Computed values

Al2SnSe (I-42d, tetragonal), +2% equibiaxial strain in (110)
functional: GW (G₀W₀@HSE06)
calculated minimum direct band gap: 1.722 eV

In2AlN3 (P3m1, trigonal), -1% equibiaxial strain in (0001)
functional: M06-HF
calculated minimum direct band gap: 7.563 eV

CaYAgSe3 (Cmcm)
functional: HISS+SOC
calculated minimum direct band gap: 2.668 eV

Au3AlGa2O6 (C2/m, monoclinic), constrained to the Ag3AlGa2O6 lattice
functional: DFT-HSE06
calculated minimum direct band gap: 1.634 eV

YTi2TaO8 (I-4m2)
functional: DD-RSH-CAM
calculated minimum direct band gap: 5.492 eV

zinc-blende AlAs (F-43m), -0.75% biaxial strain in the (110) plane
functional: HISS
calculated minimum direct band gap: 3.404 eV
expt.: unstrained AlAs (zincblende, F-43m): smallest direct gap = 3.14 eV (300 K, transmission)

CdHg3Se2Te2 (Cmm2, orthorhombic)
functional: revPBE0
remark: doubtful: the run may have ended in a false, metastable or unconverged electronic or spin state
calculated minimum direct band gap: 0.479 eV

InPO2S2 (P1, triclinic)
functional: DFT-r2SCAN
calculated minimum direct band gap: 3.273 eV